According to r²SCAN, TiW2Ni (P4/nmm) has a density of 13.52 g/cm³, an energy above competing phases of 60 meV/atom, a cohesive energy of 6.48 eV/atom and a states at Fermi level of 0.70 per eV per atom.
At the r²SCAN level, Sr3RuO5 (P4/mbm) shows a density of 5.60 g/cm³, an energy above competing phases of 13 meV/atom, a cohesive energy of 5.36 eV/atom and a states at Fermi level of 0.13 per eV per atom.
According to r2SCAN+rVV10, MoTcBr7 (R-3m) has a density of 4.41 g/cm³, an energy above competing phases of 227 meV/atom and a cohesive energy of 2.99 eV/atom.
According to r²SCAN, MgSi3 (Cmcm) has a density of 2.17 g/cm³, an energy above competing phases of 81 meV/atom, a cohesive energy of 3.92 eV/atom and a states at Fermi level of 0.05 per eV per atom.
At the r2SCAN+rVV10 level, MgIn2SnO6 (Pcca) shows a density of 6.36 g/cm³ and a cohesive energy of 4.90 eV/atom.
According to r2SCAN+rVV10, ZnSn2SiO5 (P1) has a density of 4.99 g/cm³, an energy above competing phases of 67 meV/atom and a cohesive energy of 5.06 eV/atom.
At the GGA-PBEsol level, TiV5Ga2 (P-4m2) shows a density of 6.77 g/cm³, an energy above competing phases of 52 meV/atom and a states at Fermi level of 1.84 per eV per atom.
According to r²SCAN, TlCuF3 (I4/mcm) has a density of 7.50 g/cm³, an energy above competing phases of -32 meV/atom and a cohesive energy of 3.63 eV/atom.
According to r2SCAN+rVV10, Ga2Sn2O3 (P-3) has a density of 5.88 g/cm³, an energy above competing phases of 75 meV/atom, a cohesive energy of 4.54 eV/atom and a states at Fermi level of 0.10 per eV per atom.
At the r²SCAN level, CuTaF6 (I4/m) shows a density of 4.61 g/cm³, an energy above competing phases of 67 meV/atom and a cohesive energy of 5.04 eV/atom.
According to r²SCAN, ZnAlN (P3m1) has a density of 4.79 g/cm³, an energy above competing phases of 62 meV/atom, a cohesive energy of 4.31 eV/atom and a states at Fermi level of 0.11 per eV per atom.
At the r²SCAN level, Al2GeS (I-42d) shows a density of 3.01 g/cm³, an energy above competing phases of 41 meV/atom and a cohesive energy of 4.01 eV/atom.
According to r²SCAN, TiMnRuAl (F-43m) has a density of 6.86 g/cm³, an energy above competing phases of 16 meV/atom, a cohesive energy of 5.03 eV/atom and a states at Fermi level of 0.48 per eV per atom.
At the r2SCAN+rVV10 level, Mg2NiP2 (P3) shows a density of 3.20 g/cm³, an energy above competing phases of 80 meV/atom, a cohesive energy of 3.76 eV/atom and a states at Fermi level of 0.18 per eV per atom.
According to r2SCAN+rVV10, CaPbTe2 (R-3m) (no spin) has a density of 6.25 g/cm³ and a cohesive energy of 3.76 eV/atom.
According to r2SCAN+rVV10, RhBi3 (Im-3) has a density of 10.77 g/cm³, a cohesive energy of 3.54 eV/atom and a states at Fermi level of 0.064 per eV per atom. Experiment gives RhBi3 (β) a density of 11 g/cm³ (metastable phase, X-ray).
At the r²SCAN level, Ga6Se (Cmcm) shows a density of 4.99 g/cm³, an energy above competing phases of 60 meV/atom and a cohesive energy of 2.93 eV/atom.
According to r²SCAN, Ni2FeGe (Fm-3m) has a density of 8.77 g/cm³, an energy above competing phases of 59 meV/atom, a cohesive energy of 4.61 eV/atom and a states at Fermi level of 0.43 per eV per atom.
At the r2SCAN+rVV10 level, ordered CuSn1.5Si0.5N2 (P21) shows a density of 5.20 g/cm³, an energy above competing phases of 124 meV/atom, a cohesive energy of 4.47 eV/atom and a states at Fermi level of 0.18 per eV per atom.
At the r²SCAN level, YIr2In (Fm-3m) shows a density of 13.44 g/cm³, an energy above competing phases of 151 meV/atom, a cohesive energy of 5.75 eV/atom and a states at Fermi level of 0.12 per eV per atom.
At the r2SCAN+rVV10 level, Ni4AlPSe4 (P-3m1) (no spin) shows a density of 5.92 g/cm³, a cohesive energy of 4.28 eV/atom and a states at Fermi level of 0.498 per eV per atom.
According to r2SCAN+U+rVV10, InGeF7 (P21) (no spin) has a density of 4.96 g/cm³.
According to rev-vdW-DF2, Cs2Sn2Se3 (P213) has a density of 4.79 g/cm³.
According to r²SCAN, Mn6RuSn (P4/m) has a density of 7.54 g/cm³, a cohesive energy of 3.69 eV/atom and a states at Fermi level of 0.701 per eV per atom.